DFT results

## m-HfO2(-111) fluorinated to 18.3 F atoms/nm², one impact of a neutral 25 eV Cl atom, normal incidence aimed 1.14 Å from F and 1.30 Å from Hf, these being 1.0 Å above and 0.5 Å below the top respectively, slab at 0 K, at F_max on the projectile
RPBE on r²SCAN geometries results
remark: not checked against measurements; one trajectory, not a mean
system potential energy measured from that of the unperturbed target and the free projectile: 13.73 eV